BEEF-vdW on rev-vdW-DF2 geometries run on unpassivated (110) face of rutile-structured TiO₂, ordered monolayer of the phosphonic acid C2H7O3P (R-PO(OH)2 → RPO3H* + H*, R = ethyl, H* on a surface anion) (remark: this kind of calculation missed its lab check; sensitive to the slab's thickness; at one density or more, not every molecule is bonded to the surface; at one density or more, a proton has passed between the heads, so the equation gives their average form; at one density or more, protons moved, so the layer isn't quite the equation's product) finished: molecular areal density of lowest energy per molecule (candidates 2.61, 3.49 and 5.23) = 2.61 molecules/nm²
harmonic transition-state theory on r2SCAN+rVV10//rev-vdW-DF2 run on splitting of surface-bound HCHO into surface-bound HCO and H on the molybdenum (110) surface already carrying 2.3 ethylcyclopentadienyl ligands per square nanometer, 1.75 nm² surface supercell (remark: the same calculation in rev-vdW-DF2 missed its lab check on clean surfaces' barriers; any barrier to entering the layer is left out) finished: log10(reaction probability per collision from the gas) at 300 °C, site blocking by the layer ignored = 0.0
HSE06 run on periclase (MgO), V_Mg-Sc_Mg, charge 0, spin 1/2, about Cs symmetry, nucleus: O with 6 Mg at 2.08 to 2.14 Å, 2.94 Å from the atom with the most spin, mean of 2 alike (remark: HSE06, which gave the structure, may spread the hole too far) finished: isotropic part of the ¹⁷O hyperfine tensor = -2.13 MHz, anisotropic ¹⁷O hyperfine coupling constant b (A∥ = a + 2b) = -4.94 MHz, eQV_zz/h at the ¹⁷O nucleus = -0.71 MHz, η = 0.60, spin density integrated over the atom's Voronoi cell = 0.027 electrons, atomic s spin population ρ_s (PAW sphere) = 0.001 electrons
LAK on r2SCAN geometries run on crystalline Si₃Ge (P-4m2) with 1.9×10²⁰ cm⁻³ of Ga impurities at 1.56% Ge-site occupancy, periodically doped ordered alloy, neutral impurities, r2SCAN cell parameters from before doping, excluding SOC (remark: not checked against measurements) finished: number of mobile holes per impurity atom = 1
r2SCAN+rVV10 run on regular Zn-O bond near the a-HfO₂/a-InGaZn₄O₇ interface, 1.9 Å into the amorphous InGaZn4O7 from interface 2, total charge 0, reaction: Zn-O + H2O → Zn-OH + H-O (remark: one path at one site in one model; the top is that of the reactants' approach, before the bond breaks; not checked against measurements) finished: saddle-point energy relative to the neutral site and H₂O at infinite separation = 0.00 eV
HSE06 ΔSCF on r2SCAN+rVV10 geometries run on bare Si0.5Ge0.5(100), with buckled dimers (p(2×2)), Cl atom (bonded to Si; Cl-Si 2.11 Å; one of 4 alike) of intact adsorbed Si2Cl6, coverage 0.82 per nm² (remark: not checked against measurements; one random arrangement of the alloy; at best metastable, as a reacted form is lower) finished: E_B(Cl 2p3/2) − E_B(Cl 2p3/2, Cl bonded to Si in Si₂Cl₆ gas) = -2.49 eV
RPBE//rev-vdW-DF2 run on Rh(C5H7O2)3 adsorbed on H-modified Rh(211) (10.1 H adatoms per nm²), 1.78 nm² cell, acac: acetylacetonate (remark: the same calculation in rev-vdW-DF2 missed its lab check on clean surfaces) finished: adsorption energy ΔE_ads (exothermic negative) = 0.91 eV, coverage-induced change in adsorption energy from the clean surface (positive if weaker) = 0.88 eV
optB88-vdW//rev-vdW-DF2 run on reaction Ti(N(CH3)2)3Cp(g) + 2 SiHCl3(g) + 8 H2(g) → TiSi2(s) + 3 HCN(g) + 8 CH4(g) + 6 HCl(g) (remark: this method missed its lab check, putting depositions too far uphill) finished: ΔE_el for the reaction = 3.55 eV, ΔG at 200 °C with each gas at 1 bar = -0.76 eV, ΔG at 300 °C with each gas at 1 bar = -1.73 eV, ΔG at 400 °C with each gas at 1 bar = -2.66 eV